1. Fe5Pt2PdNi2 [P4/mmm], +2.4% biaxial strain in the (100) plane: BLYP net magnetization 1.6 Bohr magnetons per atom
2. Gd6CoTe2 [P-62m]: HSE06 hybrid DFT (remark: doubtful) net magnetization 5.1 Bohr magnetons per atom